First-principles data

Compound  Symmetry  Case  Method  Remark  Result
AlRuSrO6  P312, no. 149  (11-20) facet, 5.0 Å film  DFT-PBEsol  -  ionization energy 6.32 eV
Ga3In2PSb4  R3m, no. 160  (11-20) facet, 4.3 Å film  DFT-PBEsol  -  electron affinity 3.83 eV
NiPdTaTe3  P2_1/m, no. 11  free-standing 2D crystal, 2 layers  r²SCAN+D3(BJ)  -  cleavage energy 0.47 J/m2
Pd3Y4Ge  Pmm2, no. 25  neutral vacant germanium site, 32-atom cell  DFT-HSE06  -  density of states within about 0.4 eV of the Fermi level 0.548 states/eV per atom
Mo4WGe10  Fmmm, no. 69  substitutional silicon on the germanium site (next to 5 Ge, 2 Mo and 3 W), 1 in 30  rev-vdW-DF2  doubtful: it includes the strain energy of another functional's geometry  substitution energy -0.46 eV
SiSe2  P21/c  Ru substituting for Si (site 2 of 2), 1 in 8  r²SCAN+rVV10+SOC  -  substitution energy 2.13 eV
Hf5S7Se3  -  free-standing 2D crystal  DFT-HSE06  -  calculated widest gap near the Fermi level 1.769 eV; calculated gap between filled and empty levels 1.769 eV
Ti3Al7  P-1  Ga substituting for Al (site 3 of 4), 1 in 21  OFR2  -  density of states within about 0.4 eV of the Fermi level 0.459 states/eV per atom
NiMoAs  P-62m, no. 189  -  DFT-HSE06  -  calculated band gap 0.00 eV
Ni5InSe  P4/mmm  Br substituting for Se, 1 in 4  DFT-PBEsol  -  density of states within about 0.4 eV of the Fermi level 0.667 states/eV per atom
Co2IrTi3  P4/mmm, no. 123  -  PBEsol+DMFT  -  largest lasting moment of a d shell in the paramagnet 0.477 μB; largest instantaneous moment of a d shell 1.626 μB
Pt2YLa  Amm2, no. 38  (1 1 0) facet, 10.2 Å film  DFT-PBEsol  -  work function 3.14 eV
NaBrF2  P63/mmc  Cl substituting for Br, 1 in 8  DFT-HSE06  doubtful: it includes the strain energy of another functional's geometry  substitution energy 0.44 eV
trirutile-type Ta2NiO6  -  substitutional silver on the nickel site, 1 in 4  DFT-HSE06  doubtful: the moment doesn't fit the electron count, so bands are partly filled on this k-mesh  calculated widest gap near the Fermi level 2.801 eV; calculated gap between filled and empty levels 0.000 eV; net spin moment of the cell 6 μB; largest spin moment on one atom 1.765 μB
NiPd6Co2  Fmmm, no. 69  (1 0 0) facet, 5.7 Å film  DFT-r2SCAN  -  surface energy 1.83 J/m2
NiSrGe2  Cmmm, no. 65  (1 0 0) facet, 10.3 Å film  DFT-HSE06  doubtful: it includes the strain energy of another functional's geometry  surface energy 0.89 J/m2